DFT results

MgO (Fm-3m), N on O's site next to a vacancy of Mg, charge 0, spin 1/2, about Cs symmetry, nucleus: Mg with 5 O at 1.96 to 2.14 Å and 1 N at 2.10 Å, 2.1 Å from the atom with the most spin | hybrid DFT (HSE06) (remark: this charge is never the stable one; the isotropic part lacks core polarization) | smallest-magnitude principal value of the ²⁵Mg hyperfine tensor 2.75 MHz | ²⁵Mg HFC principal component A_ii (middle in magnitude) 6.50 MHz | ²⁵Mg principal hyperfine coupling constant of largest magnitude 6.75 MHz
θ-Al₂O₃ (C2/m, monoclinic), complex formed by Mg at the Al position and an Al vacancy defect, charge -1, spin 3/2, on the Al site with 4 O at a mean 1.77 Å and the Al site with 6 O at a mean 1.93 Å, about Cs symmetry, nucleus: Mg with 6 O at 1.99 to 2.15 Å, part of the defect, 3.56 Å from the atom with the most spin | hybrid DFT (HSE06) (remark: the ground state is unsure; the isotropic part lacks core polarization) | smallest-magnitude principal value of the ²⁵Mg hyperfine tensor 0.15 MHz | ²⁵Mg HFC principal component A_ii (middle in magnitude) 0.28 MHz | ²⁵Mg principal hyperfine coupling constant of largest magnitude 0.41 MHz